Calculated properties

r²SCAN with semicore states run on low-density a-InGaZnO4 model with ρ = 5.24 g·cm⁻³, O atom (bonded to 1 In and 2 Ga at 1.86 to 2.23 Å), defect-free, quenched sample 3 (remark: such values missed their lab check; a learned potential made the glass) finished: quadrupole coupling C_Q of ¹⁷O = 5.75 MHz